{"compound": "a Si dangling bond (backed by three O) with added H near the interface of nitrided SiO2 on Si(110)", "system": "6.1 Å into the amorphous SiO2 from interface 1", "method": "r²SCAN", "remark": "one site in one model; a lower structure may be missing; the same calculation in HSE06 missed its lab check", "H binding energy at fixed charge state q = 0 (free-atom reference, positive = bound) [eV]": 4.22, "E_b vs. free H atom (E_F = E_V of Si, positive if bound) [eV]": 4.13, "binding energy referenced to a single H atom in vacuum (Fermi level midway between the Si VBM and CBM, positive for exothermic binding) [eV]": 4.22, "energy gained on binding a free hydrogen atom when the Fermi level lies at the conduction band minimum of silicon [eV]": 4.22}
{"compound": "missing O atom with H added, near the boundary of amorphous Al2O3 on amorphous InGaZnO4", "system": "0.2 Å deep in a-InGaZnO4, measured from interface 1", "method": "HSE06", "remark": "one site in one model; a lower structure may be missing; not checked against measurements", "binding energy with respect to atomic H (positive = exothermic binding) at E_F = E_C of amorphous InGaZnO4 [eV]": 2.79}
{"compound": "W substituting for Ga together with added H near the amorphous SiO2/amorphous InGaZnO4 interface (structural model 2)", "system": "2.5 Å deep in a-InGaZnO4, measured from interface 1", "method": "HSE06", "remark": "one site in one model; includes a wider rearrangement of the stack; the passivant doesn't stay bonded at the defect; an unsure charge correction; its depth differs with its charge; not checked against measurements", "H binding energy at fixed charge state q = +3 (free-atom reference, positive = bound) [eV]": 2.67, "H binding energy at fixed charge state q = +2 (free-atom reference, positive = bound) [eV]": 3.31, "binding energy of H relative to a free H atom (positive if bound), Fermi level at the VBM of amorphous InGaZnO4 [eV]": 5.91, "detachment energy of hydrogen as a free atom when the Fermi level lies at midgap of amorphous InGaZnO4 [eV]": 4.60, "binding energy with respect to atomic H (positive = exothermic binding) at E_F = E_C of amorphous InGaZnO4 [eV]": 3.28}
{"compound": "missing O atom with H added, near the boundary of amorphous Al2O3 on amorphous InGa3Zn2O8", "system": "5.2 Å deep in a-Al2O3, measured from interface 1", "method": "HISS", "remark": "one site in one model; a lower structure may be missing; the passivant doesn't stay bonded at the defect; not checked against measurements", "H binding energy at fixed charge state q = +2 (free-atom reference, positive = bound) [eV]": 1.43, "binding energy of H relative to a free H atom (positive if bound), Fermi level at the VBM of amorphous InGa3Zn2O8 [eV]": 5.94, "detachment energy of hydrogen as a free atom when the Fermi level lies at midgap of amorphous InGa3Zn2O8 [eV]": 4.03}